Task: estimate the DFT (r2SCAN) result for v_Sc[0] (13-fold site) in rhombohedral Sc2Ni3Sn2 (space group R3m, #160) (28-atom cell, μi = μi(pure element)).
Answer: E_form 3.37 eV

Q: What does OFR2 give for v_Te[0] (site 2 of 3) in monoclinic Cd4SeTe3 (space group Pc, #7) (32-atom cell, μi = μi(pure element)) (remark: doubtful: it includes the strain energy of another functional's geometry)?
A: The E_form is 2.51 eV.

Task: estimate the PET-OMat-S (machine-learned potential) result for v_Cl[0] in tetragonal CsAgBr2Cl (space group I4/mmm, #139) (30-atom cell, μi = μi(pure element)).
Answer: E_form 1.01 eV

Q: What does DFT (LDA) give for v_N[0] (next to 2 Al and 3 Mg) in monoclinic Mg3InAlN4 (space group Cc, #9) (36-atom cell, μi = μi(pure element)) (remark: doubtful: it includes the strain energy of another functional's geometry)?
A: The E_form is 4.54 eV.